Calculated properties

Formula	Symmetry	Case	Method	E_surf [J/m²]
CaZnO2	P3m1	(01-12) surface	r²SCAN	1.01